Simulation summary

[r2SCAN] a-InGaO (In:Ga = 1:5), O atom (bonded to 3 In and 1 Ga; 3.05 Å from the defect) at interstitial H (charge -1; as H on metal; nearest metals Ga at 1.6 Å, In at 2.5 Å, Ga at 3.0 Å, Ga at 3.2 Å and Ga at 3.5 Å) (remark: not checked against measurements; a learned potential made the glass; usually not the lowest form at this charge; without the cell's charged background, about 0.2 eV higher per unit of positive charge; with the core hole its sign may differ): initial-state O 1s core-level shift (CLS) from the mean O binding energy in the defect-free film = -0.15 eV, initial-state O 1s core-level binding energy shift relative to the same atom in the defect-free structure = -0.05 eV